Calculated properties

When a sheet of TiS2 is calculated with DFT-LDA, the average two-dimensional elastic modulus E2D is 86.35 N/m.
We ran SevenNet-0 (machine-learned potential) on Ga2Ag7 (P-3m1) (+2% [0001] uniaxial strain) and found that its strain-induced change in total energy is 1.202 meV per atom and its uniaxial stress (tension positive) is 1.045 GPa.
We ran rVV10 on C5FeO5 (C2/c) (P = 1 GPa) and found that its electron band mass is 4.45 mₑ.
When Al2Co5Ti3 (P4/mmm) is calculated with DFT (r2SCAN), the calculated Eg is 0.00 eV.
We ran DFT-LDA on Al3BN2Sb2 (Pm) and found that its formation enthalpy is -0.47 eV atom⁻¹.
When Al4LaCa (F-43m) is calculated with mBEEF, the formation enthalpy is -0.42 eV atom⁻¹.
When C2H6Cl2SSe (P21) is calculated with HSEsol, the calculated Eg is 3.87 eV.
When Zn3P2O8 (P-1) (-0.75% [010] uniaxial strain) is calculated with hybrid DFT (HSE06), the calculated Eg^dir is 5.515 eV, the hole effective mass (harmonic mean over directions) is 1.762 mₑ, the strain-induced change in total energy is 0.155 meV per atom and the uniaxial stress (tension positive) is -0.575 GPa.